mercurous tungstate (Hg₂WO₄) (space group #15)
functional: r2SCAN
density: 9.39 g/cm³
energy above competing phases: -29 meV/atom
cohesive energy: 4.39 eV/atom

ZnNi₄Zr (space group #216)
functional: r2SCAN
density: 8.60 g/cm³
energy above competing phases: -21 meV/atom
cohesive energy: 4.70 eV/atom
states at Fermi level: 0.57 per eV per atom

Zn₅Mn (space group #65)
functional: r2SCAN
density: 7.56 g/cm³
energy above competing phases: 10 meV/atom
cohesive energy: 1.81 eV/atom
states at Fermi level: 0.35 per eV per atom

Ga₂Pd₂Sm (space group #139)
functional: r2SCAN
density: 8.96 g/cm³
energy above competing phases: 26 meV/atom
states at Fermi level: 0.67 per eV per atom